Q: What does r²SCAN give for InCd<sub>2</sub>NaBr<sub>6</sub> (R3)?
A: The static dielectric constant is 14.1.